Simulation summary

crystal & space group & case & theory & remark & result \\
\hline
Pt substituting for one Mo atom in the first layer of the Mo(111) surface & - & - & BEEF-vdW on rescaled rev-vdW-DF2 geometries & the same calculation in rev-vdW-DF2 missed its lab check on pure metals & E_f(Pt_Mo) with respect to solid Pt and Mo -1.01 eV; solute segregation energy (zero at the corresponding site 5.2 Å deep, negative where this site is more stable) -1.57 eV \\
unmodified HfO2(001) in the monoclinic phase & - & ordered monolayer of the phosphonic acid C4H11O3P (R-PO(OH)2 → RPO3H* + H*, R = butyl, H* on a surface anion), areal density 3.79 nm⁻², 1-molecule supercell & rev-vdW-DF2 & includes a rearrangement of the surface & number of tail bonds in the gauche conformation 0 per cell; avg. no. of bonds to substrate 3 per molecule; mean O_ads–Hf_surf bond length 2.29 Å \\
polar Pca2₁ Hf0.5Zr0.5O2 containing Dy on 12.5% of cation sites together with compensating O-site vacancies on 3.12% of O sites & - & zero stress, single Hf14Zr14Dy4O62 SQS, homogeneous polarization switching via Pbcm, O ions crossing the cation planes & HSE06 on r2SCAN+rVV10 geometries & not checked against measurements & energy barrier for polarization reversal 190.6 meV per formula unit \\
Ti6Ge5 & Ibam, orthorhombic & geometry optimized at the r²SCAN level, axis convention c < a < b & DFT-PBEsol & - & ballistic conductance per unit area across the (111) plane 0.420 ×10¹⁵ S/m² \\
rutile SnO2 & - & As substitutional on Sn (AsSn), +1 charge state, 1 × 10²⁰ defects per cm³, excluding phonon scattering by free carriers & r2SCAN + T-matrix and Boltzmann transport & this method missed its lab check on dopants that give free carriers; the defect's scattering is probably a little low & avg. phonon-defect relaxation rate 1/τ_def (f = 1.5 THz) 0.36 ns⁻¹; avg. phonon-defect relaxation rate 1/τ_def (f = 2 THz) 1.3 ns⁻¹; avg. phonon-defect relaxation rate 1/τ_def (f = 3 THz) 14 ns⁻¹; avg. phonon-defect relaxation rate 1/τ_def (f = 4 THz) 39 ns⁻¹; avg. phonon-defect relaxation rate 1/τ_def (f = 6 THz) 66 ns⁻¹; avg. phonon-defect relaxation rate 1/τ_def (f = 8 THz) 98 ns⁻¹ \\
ClF3 adsorbed on α-cristobalite SiO2(101) with 2.4 OSiMe3 and 2.4 OH per nm² & - & coverage 0.61 per nm², reacted: split into CH3Cl (with CH3 from the surface, unbound), CH3F (with CH3 from the surface, unbound) and 2 × F (on Si), 3 Cl-F bonds opened & r2SCAN+rVV10 & not checked against measurements; one of several forms of this termination; other products may be lower & reactive adsorption energy from the gas (negative if exothermic) -9.17 eV \\
coherent Au/TaC(100) film-substrate system, with Au strained to the bare substrate & - & θ = 3 ML & r2SCAN+rVV10 & - & electron work function 5.04 eV; shortest bond from the contact layer to a substrate C atom 2.17 Å; Bader charge per atom in the first layer -0.13 e; abs(μ_spin) per atom (Hirshfeld, top layer) 0.00 Bohr magnetons; d-band center (εd) of the topmost layer relative to EF -3.42 eV \\
amorphous multicomponent oxide with In, Ga and Zn cations in a mole ratio of 2:1:2 & - & O atom (bonded to 1 In and 3 Zn; 3.98 Å from the defect) at interstitial H (charge +1; as a hydroxyl; nearest metals Zn at 2.5 Å, Zn at 2.6 Å, In at 2.8 Å, Zn at 2.9 Å and Zn at 3.0 Å) & DFT-r2SCAN & such values missed their lab check; a learned potential made the glass & electric quadrupole coupling constant C_Q of the O-17 nucleus -2.91 MHz; quadrupolar asymmetry 0.84 \\
theta-Al2O3 & C2/m & vacancy of Al next to a vacancy of O, charge +1, spin 1, on the Al site with 4 O at a mean 1.77 Å and the O site with 3 Al at a mean 1.83 Å, about C1 symmetry, nucleus: Al with 6 O at 1.85 to 1.99 Å, 1.89 Å from the atom with the most spin, mean of 2 alike & PBEsol on HSE06 geometries & the isotropic part lacks core polarization & isotropic hyperfine parameter a for ²⁷Al -11.7 MHz; ²⁷Al anisotropic hyperfine constant b (A∥ = a + 2b) 0.50 MHz \\
hydrogenated amorphous silicon carbonitride (a-SiCN:H, 39 at.% H, Si36N22C28H54 cell) & - & reaction Si-H + H2 → Si-H + H2 of one molecule with one Si-H bond, at a 1.49 Å scissile bond chosen as representative, where the attacked silicon has 1 H, 1 N and 2 C ligands and the leaving hydrogen binds 1 Si & r2SCAN on r2SCAN+rVV10 geometries & not checked against measurements; the glass is a bond-switching model & pre-reaction complex (PRC) formation energy from the free gas molecule and the empty glass host 0.12 eV \\
amorphous In-Ga oxide (In:Ga = 3:1) & - & O atom (neighbours Ga at 1.91 Å (which has 4 O), In at 2.18 Å (5 O), In at 2.29 Å (6 O), In at 2.36 Å (6 O); 3.76 Å from the defect) at an O vacancy (charge +2; the missing O was bonded to 2 In and 2 Ga; nearest metals In at 2.2 Å, Ga at 2.4 Å, In at 2.5 Å, Ga at 2.6 Å and Ga at 3.4 Å), 1 eV broadening, energy scale calibrated to ZnO's measured peak & LAK with a full core hole on r2SCAN geometries & not checked against measurements; a learned potential made the glass; includes a lasting rearrangement of the glass & O K-edge XAS peak cross-section (1st of 3 peaks) 1.35 Mb; O K-edge absorption cross section at the 2nd of 3 peaks 0.71 Mb; O K-edge XANES intensity at the top of peak 3 of 3 (as a cross section) 0.46 Mb \\
decomposition of adsorbed MoOI4 to adsorbed MoOI3 and adsorbed I on the silicon-terminated (10-11) face of hexagonal MoSi2 & - & - & harmonic transition-state theory on r2SCAN+rVV10//rev-vdW-DF2 & the same calculation in rev-vdW-DF2 missed its lab check on barriers; the saddle has no imaginary mode on a rigid slab; the saddle is mainly another motion than the bond's breaking; further bonds break past the saddle & log10(k1/s⁻¹), forward step, T = 200 °C 11.3; log10(k1/s⁻¹), forward step, T = 300 °C 11.5; log10(k1/s⁻¹), forward step, T = 400 °C 11.6; log10 of the reactive uptake coefficient per gas-surface collision at T = 300 °C 0.0 \\
CH3NC* → CH2NC* + H* on Cu(111) & - & - & harmonic transition-state theory on optB88-vdW//rev-vdW-DF2 & the same calculation in rev-vdW-DF2 missed its lab check on barriers & log10(k1/s⁻¹), forward step, T = 200 °C -1.9; log10(k1/s⁻¹), forward step, T = 300 °C 0.6; log10(k1/s⁻¹), forward step, T = 400 °C 2.3; base-10 logarithm of the per-site reverse rate constant in s⁻¹ at 300 °C and unit coverages 7.5 \\
initially bare rutile TiO2(110), after adsorbing 5.2 HCl per nm² & - & removal of one surface atom as H2O(g), 1.15 nm² cell & HSE06//r2SCAN+rVV10 & not checked against measurements; a rebuilt layer, which a real surface needn't reach; an upper bound; sensitive to the slab's thickness & removal energy at the easiest site found, with any ligands taken from the surface 0.93 eV \\
Si-I & - & H–Pd complex (H_i–Pd_Si), net spin moment: 1 μB for charge 0, 0 μB for charge -1 & DFT-HSE06 & the spin is unsure; such values missed their lab check & lattice relaxation energy in charge state 0, starting from the relaxed structure of charge state -1 0.19 eV; lattice relaxation energy in charge state -1, starting from the relaxed structure of charge state 0 0.19 eV \\
wurtzite Al0.83Sc0.17N with O on 12.5% of the anion sites and compensating vacancies on 4.17% of the cation sites & - & stress-free, one quasi-random Al38Sc8N42O6 cell & r2SCAN+rVV10 & - & V/N_cation 21.82 Å^3; c/a axial ratio 1.559; ⟨u⟩ 0.3906 \\
amorphous InGaZnO4 & - & O atom (bonded to 2 In and 1 Zn; 3.03 Å from the defect) at an O vacancy holding one H (charge +1; as H on metal; the missing O was bonded to 1 In, 1 Ga and 1 Zn; nearest metals In at 1.9 Å, Ga at 2.3 Å, Zn at 2.4 Å, In at 2.8 Å and In at 3.4 Å) & DFT-r2SCAN & such values missed their lab check; a learned potential made the glass & electric quadrupole coupling constant C_Q of the O-17 nucleus 5.19 MHz; quadrupolar asymmetry 0.52 \\
product complex of the gas-phase abstraction Ni(acac)2 + OH → Ni(CH3C(O)CHC(CH2)O)(acac) + H2O & - & quartet; acac: acetylacetonate & ωB97X-D3(BJ) & a ground state's spin is unsure & entropy relative to the separated reactants at 298 K and 1 bar -142.0 J/(mol K) \\
gas-phase ion-pair formation e⁻ + PMe2Ph → PMe2⁺ + Ph⁻ + e⁻ & - & - & B2GP-PLYP-D3(BJ)//ωB97X-D3(BJ) & not checked against measurements & 0 K thermochemical threshold energy 10.45 eV \\
Al & Fm-3m, cubic & N–vacancy complex, equilibrated vacancies, P_N2 = 1 bar, provided no compound phase forms & DFT-r2SCAN & not checked against measurements; a site further from the vacancy may bind it more & common logarithm of the equilibrium N-to-host atom ratio in solid solution at 100 °C -2.8; common logarithm of the equilibrium N-to-host atom ratio in solid solution at 400 °C -3.0; common logarithm of the equilibrium N-to-host atom ratio in solid solution at 800 °C -3.0 \\
gas-phase reaction Hf(OEt)4 + HF → HfF(OEt)3 + EtOH & - & - & transition-state theory on r2SCAN-D4//PBE0-D3(BJ) & not checked against measurements; the saddle lies below the separated products; the reactants first form a complex; the barrier from the reactants' complex may be much higher & log10 of the pseudo-first-order rate constant in s⁻¹ at 100 Pa of co-reactant and 300 °C 6.1; log10 of the pseudo-first-order rate constant in s⁻¹ at 100 Pa of co-reactant and 400 °C 5.4 \\
2H-MoSe2:Br (P63/mmc, 6.25% Se-site substitution, [Br] = 2.0×10²¹ cm⁻³) & - & layered bulk, neutral dopants in a periodic supercell, undoped r2SCAN+rVV10 lattice parameters, without SOC & LAK on r2SCAN+rVV10 geometries & not checked against measurements; its carriers are neither clearly free nor bound; the conduction band edge is ill-defined & doping-induced shift of the lowest majority-spin CBM sublevel -0.611 eV; spectral weight of the lowest level arising from conduction-band-edge splitting in the majority-spin channel 17 %; change in energy on doping of the second-lowest component of the split majority-spin conduction band edge -0.186 eV; spectral weight of the second-lowest level into which the conduction band edge splits (majority spin) 53 %; shift on doping of the third-lowest level into which the conduction band edge splits (majority spin) 0.146 eV; spectral weight of the third-lowest level into which the conduction band edge splits (majority spin) 14 % \\
thermal ALD of NbSi2 on Si-terminated NbSi2(10-12) from NbH3Cp2, then SiCl4, then H2 & - & doses: 10 Pa for 2 s then 100 Pa for 10 s then 100 Pa for 10 s, with 5 s purges & a mean-field microkinetic model on rev-vdW-DF2 (worse than guessing on published processes) & this model missed its lab check; the model has no sink for the precursor's carbon, so any that stays limits growth; saturation is unsure, as dense layers rebuild the surface; no growth of NbSi2, with solid Nb6C5 favoured; that may be false, as this functional puts deposition too far uphill & net Nb gain per ALD cycle at a substrate temperature of 100 °C 0.00 atoms/nm²; net Si gain per ALD cycle at a substrate temperature of 100 °C 0.00 atoms/nm² \\
gaseous ZrCpCl3 & - & partial pressure 10 Pa in 100 Pa of N2 & unimolecular rate theory on ωB97M(2)//PBE0-D3(BJ) & the same calculation in ωB97M-V missed its lab check on main-group rates & log10 of an upper bound on the total one-step unimolecular decomposition rate in s⁻¹ at 100 °C -40.1; log10 of an upper bound on the total one-step unimolecular decomposition rate in s⁻¹ at 200 °C -27.6; log10 of an upper bound on the total one-step unimolecular decomposition rate in s⁻¹ at 300 °C -19.5; log10 of an upper bound on the total one-step unimolecular decomposition rate in s⁻¹ at 400 °C -13.8; lower-limit temperature for total one-step unimolecular decomposition at 0.01 s⁻¹ 785 °C \\